compound & symmetry & theory & remark & mixing energy relative to TaNb$_2$WTe$_8$ and TaV$_2$WTe$_8$ in the Imm2 structure [meV/atom] \\
\hline
monoclinic TaNbVWTe$_8$ & #8 & PET-OMat-S (machine-learned potential) & doubtful: it includes the strain energy of another functional's geometry & -5.339 \\